{"compound": "amorphous HfO2 with 6.7×10¹⁴ OH/cm²", "system": "reaction O-H* + HfCp2Cl2 → O-Hf(C5H5)Cl2* + CpH (HfCp2Cl2 = dichlorobis(cyclopentadienyl)hafnium), 1.19 nm² cell", "method": "HSE06-D3(BJ)//r²SCAN+rVV10", "remark": "r2SCAN+rVV10 missed its lab check on barriers; one patch of a glass that a learned potential made", "activation barrier from the adsorbed state [eV]": 0.86, "ETS relative to the separated reactants [eV]": -0.83}
{"compound": "α-quartz SiO2(0001) with 9.7 geminal silanols per nm²", "system": "etch step (*O)2Si(OH)2 + HCl(g) → (*O)SiCl(OH)2 + *OH (HCl breaking the Si-O back bond), 1.44 nm² cell", "method": "RPBE//r²SCAN+rVV10", "remark": "r2SCAN+rVV10 missed its lab check on barriers", "activation energy from the adsorbed state [eV]": 1.96, "transition state energy with respect to the separated reactants [eV]": 2.03, "energy barrier for the back reaction [eV]": 0.62, "max_(i<j) (Ej − Ei) along the reaction path [eV]": 2.03}